Computed values

| Compound | Symmetry | Case | Functional | Strain energy per atom [meV atom⁻¹] | avg. in-plane stress (+ = tension) [GPa] |
|---|---|---|---|---|---|
| Hf₃Zr₃Al₂N₂ | Amm2 | (100) plane strained biaxially by +2.4% | PET-OMat-S (machine-learned potential) | 14.64 | 5.442 |